First-principles data

With r2SCAN meta-GGA, we obtain for Hf4NiGa (space group P4/mcc) an energy of formation of -0.38 eV per atom. Calculations on trigonal Co-Pt-Ni compound Co6PtNi2 (space group P-3m1) with r2SCAN meta-GGA (remark: doubtful: it includes the strain energy of another functional's geometry) yield an energy of formation of 0.04 eV per atom. With vdW-DF-C09, we obtain for La2OsCuSi4 (space group Amm2) (remark: doubtful: it includes the strain energy of another functional's geometry) an energy of formation of -0.62 eV per atom. With r2SCAN meta-GGA, we obtain for orthorhombic PbHgSe2 (lead mercury selenide) (space group Pmc2_1) an energy of formation of -0.35 eV per atom. With r2SCAN meta-GGA, we obtain for hexagonal Mo4GeC2P (space group P-6m2) an energy of formation of -0.15 eV per atom. Calculations on Sc2PbSb (space group Cmcm) with OFR2 yield an energy of formation of -0.75 eV per atom. Calculations on monoclinic Ba2GaSnP (barium gallium tin phosphide) (space group P2_1/m) with MS0 (remark: doubtful: it includes the strain energy of another functional's geometry) yield an energy of formation of -0.85 eV per atom. With r2SCAN meta-GGA, we obtain for tetragonal Zr-Pt-In compound ZrPt2In5 (space group I4/mmm) (remark: doubtful: it includes the strain energy of another functional's geometry) an energy of formation of -0.43 eV per atom. Calculations on monoclinic Co-Au-Ni compound Co3AuNi4 (space group Cm) with r2SCAN meta-GGA (remark: doubtful: it includes the strain energy of another functional's geometry) yield an energy of formation of 0.12 eV per atom. Calculations on tetragonal Ni2AgSb (nickel silver antimonide) (space group P4/mmm) with HSE06 hybrid DFT yield an energy of formation of 0.01 eV per atom. Calculations on monoclinic CdSnSi2O7 (space group C2) with MACE-MPA-0 (machine-learned potential) yield an energy of formation of -2.34 eV per atom. With DFT (PBEsol), we obtain for tetragonal MgCu2HfSe4 (magnesium copper hafnium selenide) (space group I-4) an energy of formation of -0.71 eV per atom. With DFT (PBEsol), we obtain for cubic Ca6In2O (calcium indium oxide) (space group Fm-3m) an energy of formation of -0.92 eV per atom. Calculations on V4C2AsSe (space group P-6m2) with MACE-MPA-0 (machine-learned potential) yield an energy of formation of -0.58 eV per atom. Calculations on rhombohedral Ti3MoN4 (titanium molybdenum nitride) (space group R-3m) with MACE-MPA-0 (machine-learned potential) yield an energy of formation of -1.38 eV per atom. With HSE06 hybrid DFT, we obtain for hexagonal AlB5N4P2 (space group P-6m2) (remark: doubtful: it includes the strain energy of another functional's geometry) an energy of formation of -0.07 eV per atom. Calculations on monoclinic TaW3Si8 (tantalum tungsten silicide) (space group C2/m) with r2SCAN meta-GGA yield an energy of formation of -0.32 eV per atom. Calculations on Zr2S3Se (space group C2/m) with PET-MAD-S 1.6+D3(BJ) (machine-learned potential) yield an energy of formation of -1.81 eV per atom. Calculations on SnPtSe4 (space group C2/m) with rev-vdW-DF2 yield an energy of formation of -0.38 eV per atom. With SevenNet-l3i5 (machine-learned potential), we obtain for tetragonal Cr-Ni compound Cr2Ni3 (space group I4/mmm) an energy of formation of -0.05 eV per atom. Calculations on trigonal Ta-W-Mo compound Ta3W2Mo4 (space group P-3m1) with r2SCAN meta-GGA yield an energy of formation of -0.14 eV per atom. With MACE-MPA-0 (machine-learned potential), we obtain for monoclinic CdTa2O6 (cadmium tantalum oxide) (space group C2/m) an energy of formation of -2.65 eV per atom. With SevenNet-l3i5 (machine-learned potential), we obtain for orthorhombic Ti3GeO (space group Cmcm) an energy of formation of -1.44 eV per atom. With HSE06 hybrid DFT, we obtain for CoSi2 (space group P6/mmm) (remark: doubtful: it includes the strain energy of another functional's geometry) an energy of formation of 0.64 eV per atom. In the lab, CoSi2 (CaF2 type, Fm-3m) shows a formation enthalpy of -23.6 kcal/mol (298 K). Calculations on cubic Sr6SnO8 (strontium tin oxide) (space group Fm-3m) with HSE06 hybrid DFT yield an energy of formation of -2.63 eV per atom. With BEEF-vdW, we obtain for tetragonal AgIn2Sb (silver indium antimonide) (space group P4/mmm) an energy of formation of 0.11 eV per atom. With HSE06 hybrid DFT, we obtain for rhombohedral Rh-Ru-Al compound Rh2RuAl4 (space group R3m) (remark: doubtful: it includes the strain energy of another functional's geometry) an energy of formation of -0.46 eV per atom. With MS-B86bl, we obtain for trigonal Ba3Nb2HfO9 (barium niobium hafnium oxide) (space group P-3m1) (remark: doubtful: it includes the strain energy of another functional's geometry) an energy of formation of -2.91 eV per atom. Calculations on tetragonal BaInAlO4 (barium indium aluminum oxide) (space group I4mm) with SevenNet-l3i5 (machine-learned potential) yield an energy of formation of -2.20 eV per atom. Calculations on V2MnS4Se2 (space group P3m1) with rMS-RPBEl (remark: doubtful: it includes the strain energy of another functional's geometry) yield an energy of formation of -0.61 eV per atom. With WC, we obtain for cubic Rh-Co compound RhCo7 (space group Fm-3m) an energy of formation of 0.05 eV per atom. With SevenNet-l3i5 (machine-learned potential), we obtain for monoclinic PtCuO2 (platinum copper oxide) (space group P2/m) an energy of formation of -0.41 eV per atom.